Computed values

At the r2SCAN level, GdHf6NbO16 (P1) (remark: the magnetic order is undecided) shows a maximum on-site magnetic moment of 6.83 Bohr magnetons, a net magnetization of 0.30 T and an energetic preference for ferromagnetism over the lowest-lying alternative ordering of 0.0 meV per magnetic atom. According to r2SCAN, LuNiAl4 (Cmcm) has a rigidity modulus of 67 GPa and a Young's modulus of elasticity of 166 GPa. At the r2SCAN level, FeCo4ZnSi2 (#123) shows an atomic volume of 10.8 Å3/atom. According to the study of doping limits (r²SCAN, against HSE06's band edges), Zn2Ga3AlO8 (R-3m) has an E_pin(p-type) − E_VBM of 2.03 eV and an n-type Fermi-level limit below E_C of -0.08 eV.